Calculated properties

* Ga2Rh4NiFe (P4/mmm): r²SCAN log moment slope with log volume 0.50, hydrostatic bulk modulus 219 GPa
* VAsTe4 (C2/m): r²SCAN+rVV10 log moment slope with log volume 0.33, hydrostatic bulk modulus 26.4 GPa
* Ti3MnC2As2 (P3m1): r²SCAN log moment slope with log volume 1.86, hydrostatic bulk modulus 168 GPa
* Fe2Ba3Ge4O14 (C2): r²SCAN+U log moment slope with log volume 0.08, hydrostatic bulk modulus 88.5 GPa
* CuSrOSe (P63mc): r²SCAN log moment slope with log volume 1.69, hydrostatic bulk modulus 61.7 GPa
* Co2PrP2 (I4/mmm): r²SCAN (remark: 4f moments left out) log moment slope with log volume -0.60, hydrostatic bulk modulus 96.7 GPa
* In4Zr2Sc3 (C2/m): r²SCAN log moment slope with log volume 1.55, hydrostatic bulk modulus 80.1 GPa
* CuCo6Ti5 (Immm): r²SCAN log moment slope with log volume 2.46, hydrostatic bulk modulus 165 GPa
* Mn (I-43m): r²SCAN log moment slope with log volume 0.82, hydrostatic bulk modulus 65.3 GPa [measured: bulk modulus = 120 GPa (α)]
* Sc7P3 (P63mc): r²SCAN log moment slope with log volume -0.57, hydrostatic bulk modulus 83.1 GPa
* Mo3Sr4O10 (Immm): r²SCAN+U log moment slope with log volume 0.68, hydrostatic bulk modulus 161 GPa
* AlBa2Ge (P21/m): r²SCAN log moment slope with log volume -0.59, hydrostatic bulk modulus 27.6 GPa
* CoCrTa (Amm2): r²SCAN log moment slope with log volume 4.59, hydrostatic bulk modulus 206 GPa
* La4GeBiN (Cmcm): r²SCAN+rVV10 log moment slope with log volume 1.15, hydrostatic bulk modulus 63.5 GPa
* Ga4Cu3MnY2 (P-4m2): r²SCAN log moment slope with log volume 0.50, hydrostatic bulk modulus 96.9 GPa
* AlCa4 (Ibam): r²SCAN log moment slope with log volume -1.04, hydrostatic bulk modulus 19.2 GPa